Simulation summary

ferroelectric orthorhombic HfO2, N_{O} center, charge 0, spin 1/2, on the O site with 3 Hf at a mean 2.10 Å, about C1 symmetry, nucleus: O with 4 Hf at 2.13 to 2.24 Å, 2.78 Å from the atom with the most spin by r2SCAN on HSE06 geometries (remark: the electron may be partly the host's own) => ¹⁷O NQCC -1.59 MHz, site spin magnetisation (Voronoi-cell integration) 0.026 electrons
alpha-quartz SiO2, Zr_{Si} center, charge -1, spin 1/2, about C2 symmetry, nucleus: O with 2 Si at 1.60 to 1.63 Å, 3.56 Å from the atom with the most spin, mean of 2 alike by r2SCAN on HSE06 geometries (remark: a lower, rearranged state exists) => ¹⁷O NQCC -5.25 MHz, site spin magnetisation (Voronoi-cell integration) 0.027 electrons